Computed values

monoclinic HfO2, fluorine interstitial neighboring a carbon atom occupying an oxygen lattice site | hybrid DFT (HSE06) (remark: C_O–F_i(+3) can rearrange into a lower defect; C_O–F_i can rearrange into a lower defect) | net spin moment (charge +3) 0 μB